With HSE06, we obtain for a (1 1 0) slab of Cu1 Hf5 Rh4 [No. 123] (slab thickness = 9.2 Å) a work function of 4.0 eV.
With PBEsol, we obtain for the (11-20) surface of FeCo4Ni [P3m1] (4.9 Å film) a work function of 4.5 eV.
Calculations on the (10-10) surface of PdNiIn3 [P-3m1] (15.4 Å film) with r²SCAN yield a work function of 4.5 eV.
Calculations on the (110) surface of NbW2Mo8 [C2/m] (8.3 Å film) with WC yield a work function of 3.9 eV.